Calculated properties

r²SCAN predicts that Rb2PdHg2Cl8 (space group C2/m, no. 12) (+1.5% shear strain between [010] and [001]) (remark: doubtful: two programs disagree under PBEsol) has a longest distance from Rb to its first shell of neighbours of 3.667 Å.